DFT results

trifluoroacetylacetone (enol) adsorbed on bare TiN(100) (coverage 0.86 per nm², intact) was studied in vdW-DF2 (remark: at best metastable, as a reacted form is lower in r2SCAN+rVV10), where its shortest bond length between an O atom of the adsorbate and an Ti atom of the surface equals 1.98 Å. Within optB88-vdW, RuO4 on clean C54-TiSi2(001) (coverage 0.64 per nm², intact) (remark: partly dissociated, with a bond stretched by over 18%; the thin slab distorts; the surface is metastable, as it has a lower form; at best metastable, as a reacted form is lower in r2SCAN+rVV10; a bond of the surface opens) is found to have a shortest bond length between an O atom of the adsorbate and an Ti atom of the surface of 1.75 Å. BuOH adsorbed on hydroxylated anatase TiO2(001), with 4.7 terminal OH per nm² (coverage 0.78 per nm², intact) was studied in r²SCAN+rVV10 (remark: the real surface's reconstruction is left out), where its shortest bond length between an O atom of the adsorbate and an Ti atom of the surface equals 2.16 Å, its largest adsorption-induced change in C-O bond length equals 0.027 Å and its largest adsorption-induced change in C-H bond length equals -0.012 Å. CH3O on Si/Ti-terminated Ti5Si3(0001) was studied in rev-vdW-DF2 (remark: the program warned about an electronic state), where its closest O(ads)–Ti(surf) contact equals 2.10 Å, its internal C-H bond length of the adsorbate equals 1.10 Å and its internal C-O bond length of the adsorbate equals 1.44 Å.